At the HSE12s level, VWRhPt (space group Pmmm, orthorhombic) shows a lowest optical phonon at the zone centre (negative if imaginary) of 119.8 cm⁻¹.
At the DFT-PBEsol level, Rb2YScS4 (space group P-3m1, trigonal) shows a lowest optical phonon at the zone centre (negative if imaginary) of 53.46 cm⁻¹, a mean lattice thermal conductivity at 300 K of 3.587 W/(m K), a lattice thermal conductivity across the c axis at 300 K of 4.263 W/(m K), a lattice thermal conductivity along the c axis at 300 K of 2.235 W/(m K) and a mean lattice thermal conductivity at 300 K with a single isotope of each element of 3.613 W/(m K).
According to MACE-MPA-0 (machine-learned potential), RbRuF6 (space group R-3m) has a lowest optical phonon at the zone centre (negative if imaginary) of 39.37 cm⁻¹.
At the PET-MAD-S 1.6 (machine-learned potential) level, SrMgZnGa2 (space group I-4m2, tetragonal) (-0.75% isotropic strain within the (110) plane) shows a lowest optical phonon at the zone centre (negative if imaginary) of 91.35 cm⁻¹.
According to DFT-PBEsol, Au4PdIn (space group C2/m, monoclinic) has a lowest optical phonon at the zone centre (negative if imaginary) of 58.90 cm⁻¹, an electron-phonon coupling constant λ of 0.283 and an electrons' mean free path at 300 K of 14.66 nm.
At the DFT-PBEsol level, AuBiOSe (space group Cmme, orthorhombic) (cell parameters taken from AuBiOS) shows a lowest optical phonon at the zone centre (negative if imaginary) of 20.40 cm⁻¹.
According to DFT-PBEsol, Sr3Sc2O6 (space group I4/mmm, tetragonal) (+2.4% biaxial strain in (001), no Poisson relaxation) has a lowest optical phonon at the zone centre (negative if imaginary) of 40.29 cm⁻¹, a mean electronic relative permittivity of 4.056, a long-wavelength refractive index (mean over directions) of 2.014 and a birefringence (extraordinary less ordinary index) of -0.011.
According to DFT (r2SCAN), CdZnSSe (space group P3m1, trigonal) (-2.4% biaxial strain in (0001), no Poisson relaxation) has a lowest optical phonon at the zone centre (negative if imaginary) of 23.41 cm⁻¹.
According to MACE-MPA-0 (machine-learned potential), AgYZn4 (space group P6/mmm, hexagonal) has a lowest optical phonon at the zone centre (negative if imaginary) of 60.11 cm⁻¹.
According to DFT-PBEsol, Ti2GeC (space group R3m, rhombohedral) has a lowest optical phonon at the zone centre (negative if imaginary) of 121.6 cm⁻¹.
According to rev-vdW-DF2, CuZnGe (space group F-43m, cubic) has a lowest optical phonon at the zone centre (negative if imaginary) of 138.4 cm⁻¹.
At the PET-MAD-S 1.6 (machine-learned potential) level, NbMo2 (space group P4/nmm, tetragonal) shows a lowest optical phonon at the zone centre (negative if imaginary) of 84.10 cm⁻¹.
According to r²SCAN+D3(BJ), HfSe3 (hafnium triselenide) (space group P2_1/m, monoclinic) (+1.5% shear deformation between [100] and [010]) has a lowest optical phonon at the zone centre (negative if imaginary) of 49.40 cm⁻¹.
According to DFT (r2SCAN), HfRuIrAl (space group F-43m, cubic) (cell parameters taken from TiRuIrAl) has a lowest optical phonon at the zone centre (negative if imaginary) of 207.3 cm⁻¹.
According to DFT-PBEsol, HfTaAg (space group P4/nmm) has a lowest optical phonon at the zone centre (negative if imaginary) of 75.53 cm⁻¹.
According to DFT (r2SCAN), CuZnSn2Sb4 (space group I-4, tetragonal) (at 4.5 GPa) has a lowest optical phonon at the zone centre (negative if imaginary) of 44.08 cm⁻¹.